Computed values

| formula | space group | case | theory | remark | result | expt. |
|---|---|---|---|---|---|---|
| CrMn8Ni9Al18 | C2/m | (11-1) surface | r2SCAN | - | work function 4.73 eV | - |
| (0 1 1) HoMnAl surface | Imma, No. 74 | - | r2SCAN | - | adsorption energy of H by r2SCAN -0.74 eV; adsorption energy of S by r2SCAN -3.35 eV; adsorption energy of H less that of S by r2SCAN 2.61 eV | - |
| B20 PtAl | P213 | (110) surface | r2SCAN | - | work function 4.65 eV | - |
| HgSbAs | R3m | - | r2SCAN+rVV10 | - | bulk modulus 19 GPa | - |
| Na2BaGeO4 | I-42m, No. 121 | - | the study of doping limits (r2SCAN, against HSE06's band edges) | - | n-type doping limit below the conduction-band bottom 0.75 eV | - |
| Zr4CuAl | I422, No. 97 | - | r2SCAN | - | density 6.32 g/cm³; energy above competing phases 28 meV/atom; cohesive energy 5.28 eV/atom; states at Fermi level 0.68 per eV per atom | - |
| LiPt2 | Fd-3m | (211) surface | r2SCAN | - | surface energy 1.45 J/m² | - |
| Sc2TiO5 | Cmcm, No. 63 | neutral vacancy on the scandium sublattice (V_{Sc}) | r2SCAN | - | change of the net moment by a vacancy 1 μB | - |
| NdAgAs2 | P4/nmm | (112) surface | RPBE | - | adsorption energy of H by RPBE -0.04 eV; adsorption energy of CH3 by RPBE 0.88 eV; adsorption energy of H less that of CH3 by RPBE -0.92 eV | - |
| Cu2CdSnSe3S | Cm, No. 8 | - | r2SCAN | - | volume 23.6 Å³ per atom | - |
| (1 0 0) ordered Ga0.5Al0.5P surface | P-4m2, No. 115 | - | band alignment in G0W0 (on r2SCAN's bands) | - | ionisation energy by G0W0 6.43 eV; electron affinity by G0W0 3.95 eV; margin for making hydrogen at pH 7 by G0W0 0.08 eV; margin for making oxygen at pH 7 by G0W0 1.18 eV; limiting margin for splitting neutral water by G0W0 at the most stable face 0.08 eV | - |
| diopside (calcium magnesium metasilicate) | C2/c, No. 15 | - | r2SCAN | - | density 3.27 g/cm³; energy above competing phases -16 meV/atom; cohesive energy 6.21 eV/atom | density = 3.275 g/cm³ (diopside, single crystal, at 1 atm) |
| (1 3 1) PrCuGe2 surface | Cmcm, No. 63 | - | RPBE | - | adsorption energy of H by RPBE 0.21 eV; adsorption energy of OH by RPBE -0.51 eV; adsorption energy of H less that of OH by RPBE 0.72 eV | - |
| (0 0 1) Ag2MgGeTe4 surface | I-42m, No. 121 | - | RPBE | - | adsorption energy of H by RPBE 0.85 eV | - |
| Mg4NiPb | Immm, No. 71 | - | r2SCAN | - | volume 20.9 Å³ per atom | - |
| Ga2Hf5N3 | R-3m, No. 166 | compare: mixture | LDA against the same mixture relaxed again | - | energy in LDA above the mixture of its competing phases 22 meV per atom | - |
| CaMg11Al | C2/m, No. 12 | - | r2SCAN | - | volume 23.5 Å³ per atom | - |
| wurtzite-derived cadmium germanium nitride | - | start: HSE06 | G0W0@HSE06 (with r2SCAN's spin-orbit coupling added) | - | least direct gap by G0W0 from HSE06 with spin-orbit coupling 2.64 eV; excess of the least direct gap over the band gap by G0W0 from HSE06 with spin-orbit coupling 0.01 eV | - |
| (2 1 3) CoZn3 surface | I4/mmm, No. 139 | - | r2SCAN | - | surface energy 1.48 J/m² | - |
| Sr8Pa3IrF44 | P1, No. 1 | - | r2SCAN | - | shear modulus 16 GPa; Young's modulus 39 GPa | - |
| ordered AgGa0.5Al0.5Te2 | I-4, No. 82 | - | r2SCAN+rVV10 | - | net moment 0.00 μB per atom | - |
| Y15WPt16P16 | Fmm2, No. 42 | - | r2SCAN | - | density 9.50 g/cm³; energy above competing phases 48 meV/atom; cohesive energy 5.88 eV/atom; states at Fermi level 0.34 per eV per atom | - |
| Bi4Zr3O12 | Ccc2 | - | HSE06 | - | theoretical band gap 4.05 eV | - |
| Be8Sn7SiAs12P4 | P1 | (01-1) surface | r2SCAN | may be polar | surface energy 0.96 J/m² | - |